Calculations on a sheet of HfSnSe4 with DFT (PBEsol) (remark: doubtful: the cell and its end members may not have kept one structure) yield an energy of mixing from SnSe2 and HfSe2 as such sheets of 54.84 meV/atom.